We ran DD-PBE0 on HSE06 geometries on a Ge–Sr defect pair (Ge_Zr–Sr_Zr) in monoclinic zirconium oxide (charge -1, spin 1/2, about C1 symmetry, nucleus: Zr with 7 O at 2.07 to 2.21 Å, 2.16 Å from the atom with the most spin) (remark: this charge is never the stable one; the isotropic part is numerically unsure by about 3 MHz; the isotropic part lacks core polarization) and found that its isotropic ⁹¹Zr hyperfine coupling a is 5.72 MHz.